First-principles data

HSE06 run on hexagonal lanthanum(III) oxide, (Zr_La + Oᵢ) complex, 0 charge state, S = 1/2, symmetry close to Cs (remark: this charge is never the stable one) finished: net spin on all the La atoms = -0.01 electrons, net spin on all the O atoms = 1.01 electrons, net spin on all the Zr atoms = 0.00 electrons